DFT results

amorphous In-Ga oxide (In:Ga = 1:2), O atom (bonded to 2 In and 2 Ga; 3.92 Å from the defect) at interstitial H (charge -1; as a hydroxyl; nearest metals Ga at 2.4 Å, In at 2.5 Å, In at 2.8 Å, Ga at 2.9 Å and Ga at 3.0 Å) / r2SCAN (remark: not checked against measurements; a learned potential made the glass; it may ionize in a larger cell; metals trap two of the electrons, and in HSE06 such forms are almost never as stable as charge +1; without the cell's charged background, about 0.2 eV higher per unit of positive charge; with the core hole its sign may differ) / initial-state ΔBE(O 1s) vs. the O mean in the defect-free film 0.52 eV / initial-state contribution to the O 1s binding energy shift, referenced to the same atom with no defect present 0.04 eV
sinoite (Si<sub>2</sub>N<sub>2</sub>O), Ge diffusing interstitially, path: the lowest for long-range travel along one line, charge +2 / PBEsol (remark: not checked against measurements) / E<sub>m</sub> 0.69 eV / pressure derivative of the migration barrier, dE_m/dP 3.5 Å3 / strain derivative of the migration barrier for biaxial strain in the (001) plane (tensile positive) -30 meV/% / dE_m/dε (uniaxial stress ∥ [100], tensile ε > 0) 28 meV/%
amorphous-state HfF<sub>4</sub>, reaction Hf* + 4 F* + 2 C2H6(g) → Hf vacancy + HfF2(C2H5)2(g) + 2 HF(g) at a top Hf atom (originally bonded to 6 F), surface unit cell of 1.39 nm² / HSE06-D3(BJ)//r2SCAN+rVV10 (remark: r2SCAN+rVV10 missed its lab check on which materials etch; one site of one small amorphous model) / ΔE<sub>rxn</sub> per atom removed (overall reaction) 7.35 eV
amorphous Al<sub>2</sub>O<sub>3</sub> with 7.2×10¹⁴ OH/cm², reaction O-H* + Hf(NMe2)4 → O-Hf(NMe2)3* + HNMe2 (Hf(NMe2)4 = tetrakis(dimethylamido)hafnium) at a full inhibitor layer of butylphosphonic acid (bound by BuPO3H2 + OH* → PC4H10O3* + H2O; 5.4 per nm²), 1.11 nm² surface unit cell / r2SCAN+rVV10 (remark: not checked against measurements; from a constrained structure, not a true saddle; one patch of a glass that a learned potential made; the reference layer relaxed to a lower form; the slab has a lower form) / E<sub>TS</sub> − E(separated reactants) 13.43 eV / reaction barrier from the adsorbed state 14.09 eV
a-SiO<sub>2</sub> surface at a coverage of 4.1 OH/nm², band of the antisymmetric Si-O stretch of O bonded to two Si (mixed with the Si-O stretch of OH bonded to Si; the lower in wavenumber of 2 such; one mode per cell) at the reacting site after the step O-H* + O-SiMe2(NMe2)* → (O)2SiMe2* + HNMe2 (earlier: SiMe2(NMe2)2 binds at O-H and loses NMe2 as HNMe2), 1.5 nm² supercell / PBEsol (remark: such values missed their lab check in r2SCAN+rVV10; one small patch, and a learned potential made the glass; the product may have lower forms) / wave number (harmonic) 918 1/cm
periclase (MgO), N–vacancy complex (N<sub>O</sub>–V<sub>Mg</sub>), lowest-energy configuration for each charge state / HSE06 (remark: not checked against measurements) / V<sub>rel</sub> (q = -2, E<sub>F</sub> = VBM) 7.4 Å3 / ΔV<sub>rel</sub> (q = -2, E<sub>F</sub> = E<sub>C</sub>) -13.3 Å3
Ru (P6<sub>3</sub>/mmc, #194), Al randomly substituted for Ru, 12.0 defects per 100 lattice sites / LDA on PBEsol geometries / electronic density of states at the Fermi energy, N(E<sub>F</sub>) 0.85 states/(eV atom)
InF<sub>3</sub> surface with (01-12) orientation, ligand transfer F* + SiHCl(CH3)2 → Cl* + SiHF(CH3)2, which hands Cl to a top In atom (originally bonded to 6 F), surface unit cell of 1.17 nm² / HSE06-D3(BJ)//r2SCAN+rVV10 (remark: not checked against measurements) / E<sub>ads</sub> before reaction (negative = bound) -0.51 eV / net reaction energy including product desorption, relative to the separated reactants -0.74 eV / ΔE from separated reactants to adsorbed products, prior to desorption -1.22 eV / ΔE<sub>des</sub> of the gaseous product 0.48 eV
wurtzite AlN with B on 16.7% of the cation sites, with the dopants filling adjacent basal planes in turn, stress-free, Al40B8N48 cell / r2SCAN+rVV10 / unit-cell volume per cation site 19.77 Å3 / c-to-a ratio 1.566 / average internal cell parameter u, in units of c 0.3750
SiHF3 adsorbed on Si-terminated hexagonal MoSi2(10-11) / r2SCAN+rVV10//rev-vdW-DF2 (remark: the same calculation in rev-vdW-DF2 missed its lab check) / chemisorption or physisorption energy (negative if bound) -0.27 eV / ΔE<sub>form</sub> with HF, SiH<sub>4</sub> and H<sub>2</sub> gases as the energy reference -4.42 eV
amorphous InGaZnO4 of low density (4.75 g/cm³), Ga atom (neighbours O at 1.81, 1.83 and 1.91 Å; H at 1.64 Å; nearest metal In at 3.14 Å; 1.64 Å from the defect) at an O vacancy holding two H (charge +2; as one H on metal and a hydroxyl; the missing O was bonded to 2 In and 1 Ga; nearest metals Ga at 1.7 Å, In at 2.0 Å, In at 2.4 Å, Ga at 3.3 Å and Zn at 3.8 Å) / r2SCAN (remark: not checked against measurements; a learned potential made the glass; without the cell's charged background, about 0.2 eV higher per unit of positive charge; with the core hole its sign may differ) / initial-state ΔBE(Ga 1s) vs. the Ga mean in the defect-free film 0.70 eV / initial-state contribution to the Ga 1s binding energy shift, referenced to the same atom with no defect present 0.88 eV
gaseous MoF5(OH)⁺, doublet, cation of: pentafluoro(hydroxo)molybdenum / ωB97X-D3(BJ) / largest angle subtended at Mo by F and O 179 degrees
amorphous HfO2 with 6.7 OH per nm², tetrakis(tert-butoxo)hafnium adsorbed on a full inhibitor layer of bis(dimethylamino)dimethylsilane (bound by SiMe2(NMe2)2 + H* → SiC4H12N* + C2H7N; 1.7 per nm²), 1.19 nm² cell / rev-vdW-DF2//r2SCAN+rVV10 (remark: not checked against measurements; crowded by its periodic images; one patch of a glass that a learned potential made) / molecular E<sub>ads</sub>, negative for exothermic adsorption -0.92 eV
otherwise H-covered Si(110), band of the Si-Cl stretch of Cl bonded to Si (mixed with the motion of the slab's own bonds; 2 modes per cell) at the reacting site after the step SiH2Cl2(g) → SiH2Cl* + Cl* (at two bonded surface atoms (bare Si and bare Si)), 1.3 nm² cell / r2SCAN+rVV10 (remark: the product may have lower forms) / bond length averaged over the stretching bonds 2.069 Å / Cartesian force constant of the bonded pair projected onto the bond axis 14.0 eV/Å² / participation of the named motion in the band 70 %
reaction MoH2Cp2* + O* → MoH2(Cp)* + cyclo[CH(O)CHCHCHCH]* on Mo(110) / harmonic transition-state theory on optB88-vdW//rev-vdW-DF2 (remark: the same calculation in rev-vdW-DF2 missed its lab check on barriers) / log10(k<sub>rev</sub>/s⁻¹) at 300 °C, per site at unit coverages 2.4
O<sub>2</sub> adsorbed on TiN(111) whose next N layer is made up entirely of O, with one H per three O, attached to O, coverage 1.08 per nm², reacted: O2H (with H from the surface, on Ti) / RPBE (remark: not checked against measurements; an idealized termination; other products may be lower) / reaction energy for chemisorption from the gas, with reaction at the surface (negative = exothermic) -2.33 eV
amorphous In-Ga oxide (In:Ga = 2:1), O atom (neighbours In at 2.14 Å (which has 3 O), In at 2.17 Å (6 O), In at 2.18 Å (5 O), In at 2.41 Å (6 O); 2.83 Å from the defect) at an O vacancy holding one H (charge 0; as H on metal; the missing O was bonded to 2 In and 2 Ga; nearest metals Ga at 1.9 Å, Ga at 2.1 Å, In at 2.2 Å, In at 2.6 Å and Ga at 3.4 Å) / HSE06 on r2SCAN geometries (remark: a learned potential made the glass; it may ionize in a larger cell; this form is never the stable one in HSE06) / s-like net spin within the atom's PAW radius 0.010 electrons / l = 1 projected spin population in the atom's PAW augmentation sphere 0.075 electrons
perovskite cell of 4 SrTiO<sub>3</sub> units with 1 of its titanium atoms replaced by hafnium, P1 phase, (001) film, biaxial strain of +2%, a ≤ b in pseudocubic notation / PBEsol on r2SCAN+rVV10 geometries (remark: not checked against measurements; for one orientation of the dopants) / mean Born dynamical charge of strontium in the a direction 2.57 e / ⟨Z*<sub>bb</sub>⟩ of Sr 2.57 e / average Born effective charge of Sr along the c axis 2.49 e / mean Born dynamical charge of hafnium in the a direction 6.35 e / ⟨Z*<sub>bb</sub>⟩ of Hf 6.35 e / average Born effective charge of Hf along the c axis 6.44 e
gas-phase reaction e + TiCl<sub>2</sub>(NH<sub>2</sub>) → NH<sub>2</sub>⁺ + TiCl<sub>2</sub> + 2e / r2SCAN-D4//ωB97X-D3(BJ) (remark: not checked against measurements) / minimum energy thermochemically required for the reaction at 0 K 15.00 eV
Be-doped wurtzite Al<sub>0.75</sub>Sc<sub>0.25</sub>N with 6.25% cation substitution and compensating N vacancies on 2.08% of N sites, 0 GPa, Al<sub>33</sub>Sc<sub>12</sub>Be<sub>3</sub>N<sub>47</sub> quasirandom supercell, single configuration / r2SCAN+rVV10 (remark: this method missed its lab check) / piezoelectric coupling coefficient k<sub>t</sub>^2 14.8 %
the gas-phase dissociative electron attachment e⁻ + CClBrI → CClI⁻ + Br / B2GP-PLYP-D3(BJ)//ωB97X-D3(BJ) (remark: not checked against measurements) / minimum energy thermochemically required for the reaction at 0 K 0.45 eV
amorphous gallium-zinc oxide (1:2 Ga:Zn), O atom (bonded to 2 Ga and 1 Zn; 2.75 Å from the defect) (the higher in shift of 2 such) at an O vacancy (charge +2; the missing O was bonded to 1 Ga and 2 Zn; nearest metals Zn at 2.1 Å, Ga at 2.5 Å, Zn at 2.5 Å, Ga at 2.6 Å and Ga at 3.7 Å) / r2SCAN (remark: not checked against measurements; a learned potential made the glass; without the cell's charged background, about 0.2 eV higher per unit of positive charge; with the core hole its sign may differ) / initial-state ΔBE(O 1s) vs. the O mean in the defect-free film 0.43 eV / initial-state contribution to the O 1s binding energy shift, referenced to the same atom with no defect present 0.20 eV
the reaction TiCpCl3* + Al* → TiCpCl2* + AlCl* on Al-terminated γ-TiAl(110) / RPBE//rev-vdW-DF2 (remark: may include the slab's own magnetism) / E<sub>a</sub> relative to separately adsorbed reactants 0.30 eV
Al⁻ + CF<sub>3</sub> channel in DEA to Al(CF<sub>3</sub>) in the gas phase / CCSD(T)//ωB97X-D3(BJ) (remark: not checked against measurements) / minimum energy thermochemically required for the reaction at 0 K 2.66 eV